Calculated properties

HSE12s gives Mg₆MnAs₂ (P6̄2m) (+1.5% [0001] uniaxial strain) a density of states N(E) averaged over approximately E_F ± 0.2 eV of 0.217 states/eV per atom, a DOS spin polarization near E_F of -75.18 % and a largest local magnetic moment (spin contribution) of 4.442 μB.
rMS-RPBEl gives Hf4Pt3Co (Pm) an E_f of -0.98 eV atom⁻¹.